Task: estimate the rev-vdW-DF2 result for MoO on the (110) surface of molybdenum precovered with 10.7 oxygen atoms per nm² (1.12 nm² cell) (remark: this method missed its lab check on clean surfaces; the layer rearranges into a higher form than its reference, and a lower one may exist; an adsorbed state may be short-lived; the layer has a lower arrangement that the search missed).
Answer: energy of formation from Mo(s), H2O(g) and H2(g) 0.73 eV and adsorption energy relative to that on the clean surface (positive = destabilized) 0.97 eV

Q: What does r²SCAN give for the W_{Nb} defect in C1 Nb1 (Fm-3m, cubic) (rich limits set by the pure elements or spontaneous vacancies, ignoring other compounds) (remark: not checked against measurements)?
A: The W impurity formation energy in the Nb-rich limit, referenced to bulk W is 0.43 eV and the W impurity formation energy in the C-rich limit, referenced to bulk W is 0.37 eV.

Q: What does r2SCAN + harmonic transition-state theory give for vacant O site near the boundary between non-crystalline SiO2 and non-crystalline InGaZnO4 (model 2) (6.6 Å into the amorphous InGaZnO4 from interface 1, total charge +1, reaction: H in the O vacancy → the vacancy + H on a nearby anion) (remark: one path at one site in one model; only H's modes are counted; no tunnelling; not checked against measurements)?
A: The forward kinetic isotope effect, kH/kD, at 125 °C is 1.8 and the forward kinetic isotope effect, kH/kD, at 400 °C is 1.5.

Q: What does transition-state theory with Eckart tunneling on PW6B95-D3(BJ)//ωB97X-D3(BJ) give for the protolytic elimination of HF from RuOF4 + HCl to form RuOClF3 in the gas phase (remark: the same calculation in ωB97M-V missed its lab check on rates; part of the path wasn't followed, so the barrier may be higher)?
A: The common logarithm of the high-pressure limiting rate coefficient in cm³ molecule⁻¹ s⁻¹ at 100 °C is -19.0, the common logarithm of the high-pressure limiting rate coefficient in cm³ molecule⁻¹ s⁻¹ at 200 °C is -17.7, the common logarithm of the high-pressure limiting rate coefficient in cm³ molecule⁻¹ s⁻¹ at 300 °C is -16.8 and the common logarithm of the high-pressure limiting rate coefficient in cm³ molecule⁻¹ s⁻¹ at 400 °C is -16.2.

Task: estimate the GGA-PBEsol result for the 180° domain wall on (11-20) in wurtzite BN (the armchair inversion boundary, at +4% biaxial strain across the polar axis) (remark: not checked against measurements).
Answer: domain wall energy density 772.4 mJ/m² and difference in polarization between the domains on either side of the wall 401.8 μC/cm²

Q: What does r²SCAN give for a Ga atom (bonded to 4 O; 3.52 Å from the defect) at an O vacancy holding one H (charge +1; as H on metal; the missing O was bonded to 2 In and 1 Ga; nearest metals In at 1.8 Å, In at 2.0 Å, Ga at 2.8 Å, In at 3.6 Å and Ga at 3.7 Å) in non-crystalline In-Ga oxide of metal composition In:Ga = 1:1 (remark: not checked against measurements; a learned potential made the glass; includes a lasting rearrangement of the glass; without the cell's charged background, about 0.2 eV higher per unit of positive charge; with the core hole its sign may differ)?
A: The initial-state chemical shift of the Ga 1s binding energy from its mean in the defect-free film is -0.35 eV and the initial-state chemical shift of the Ga 1s XPS binding energy from the same atom's defect-free value is -0.11 eV.

Q: What does rev-vdW-DF2//r2SCAN+rVV10 give for the etch step (*Ge)2SiF2 + F(g) → (*Ge)SiF3 + *Ge• (F• breaking the Si-Ge back bond, from the Si side; once the site has reacted with 1 F2; Ge in place of two of the site's Si neighbours) on Si(100)-(2×1):F with one F on each dimer atom (1.18 nm² cell) (remark: not checked against measurements; its electronic state is in doubt; the path was followed in a higher electronic state)?
A: The reaction energy with the separated reactants as the zero of energy is -4.33 eV.

Task: estimate the r2SCAN+rVV10 result for a shorted capacitor of wurtzite Al0.67Sc0.33N (0001) on Ti-ended TiN(111) and under Ru(0001) (8 cation planes thick, ordered alloy with zigzag chains of the rarer cation, rock-salt TiN and hcp Ru strained to fit the film, abrupt single-domain model, polarized away from the top interface) (remark: not checked against measurements).
Answer: mean out-of-plane polar shift between the cation and anion sublattices in the bulk 0.50 Å

Task: estimate the BEEF-vdW on rescaled rev-vdW-DF2 geometries result for the Sn_Ni defect 4.0 Å beneath the Ni/Si-terminated (111) surface of NiSi (axes b < a < c) (remark: the same calculation in rev-vdW-DF2 missed its lab check on pure metals; metastable, as a structure with a displaced host atom lies over 1 eV lower).
Answer: substitution energy (Sn taken from solid α-Sn, Ni returned to ferromagnetic solid Ni) 3.79 eV

Q: What does ωB97M-V//r2SCAN+rVV10 give for the etch step *Hf + *OH + HBr(g) → *Hf-Br + H2O(g) (HBr turning OH into H2O; once the site has reacted with 1 HBr) on bare monoclinic HfO2(001) (1.06 nm² cell) (remark: not checked against measurements; a higher saddle may lie on the way; a lower path may exist; the reference surface relaxed to a lower form; the saddle covers only a later part of the step; the saddle covers only part of the step; the surface is metastable, as it has a lower form)?
A: The activation energy of the reverse reaction, measured from the adsorbed products is 0.40 eV.

Q: What does PBE0-D3(BJ)//ωB97X-D3(BJ) give for the gas-phase dissociative electron attachment e⁻ + CF3CHFCF3 → CF3CHFCF2⁻ (rearranged) + F (parent molecule: 1,1,1,2,3,3,3-heptafluoropropane) (remark: not checked against measurements)?
A: The thermochemical threshold Eth(0 K) is 2.38 eV.

Q: What does HSE06 ΔSCF on r2SCAN+rVV10 geometries give for an O atom (in C9H21O3Ti; bonded to C and Ti; accepting an H bond from O; one of 3 alike) of the adsorbed product of the step O-H* + Ti(OiPr)4 → O-Ti(OiPr)3* + iPrOH on hydroxylated anatase TiO2(001) surface (4.7 terminal OH/nm²) (coverage 0.78 per nm²) (remark: its lab check passed, but had no case like this; the real surface's full reconstruction is left out; the product may have lower forms)?
A: The EB(O 1s) (adsorbate-free surface E_vac = 0, calibrated to one experimental line) is 536.23 eV and the O 1s BE shift from the substrate signal is 0.48 eV.